Compound, Space group, Case, Functional, Remark, Bulk modulus B [GPa]
TaNb2Co2Mo, Cmmm, -, SG4, -, 228
Mg3PdZn2, P4/mmm, -, PET-MAD-S 1.6 (machine-learned potential), -, 62
CaAl2GaSi, I4mm, -, PBEsol, -, 67
FeMo3Al2, P3m1, -, EAM (force field), not the ground state, 121
Cd6ZnS7, R3m, -, PBEsol, -, 63
YZrB4, P6/mmm, (1+1) SL, HSE12s, -, 210
langasite-type Ca3Al3Si2NbO14, -, -, SevenNet-l3i5 (machine-learned potential), -, 100
Hf4Sn2Bi3Sb3, Fmm2, -, MACE-MPA-0 (machine-learned potential), -, 86